Formula	Symmetry	Method	Result
ErCu3O8Se2Cl	Pmmn	r²SCAN	mean electron effective mass 3.70 electron masses
CuLaSrSbO6	Pc	r²SCAN	sizes of spin moments (with spin-orbit coupling, Cu) 0.67 μB
L12 Pt3Hf	Pm-3m	r²SCAN	bulk modulus 252 GPa
CrV2S6	P2/c	r²SCAN+rVV10	bulk modulus 36 GPa